According to DFT (PBEsol), a 2D sheet of ordered GeSe<sub>0.5</sub>S<sub>0.5</sub> has an average nearest-neighbor distance of 2.434 Å, a thickness d from the bottommost to the topmost atom of 2.633 Å, an a-axis length of 5.585 Å, a lattice constant b of 5.590 Å, an average distance d<sub>avg</sub> from Se to the 3 nearest atoms of 2.615 Å and an average distance d<sub>avg</sub> from S to the 3 nearest atoms of 2.464 Å.
At the revPBE level, CoNiAl2 (Pmc21) (remark: doubtful: it includes the strain energy of another functional's geometry) shows an E<sub>f</sub> of -0.4 eV atom⁻¹.